Simulation summary

[PET-OMat-S (machine-learned potential)] Ga4PAsSb2 in P1, +1.5% uniaxial strain along [100]: volume = 26 Å³/atom
[PBE+D3(BJ)] WSeS in Cm, +2% equibiaxial strain in (001): volume = 19 Å³/atom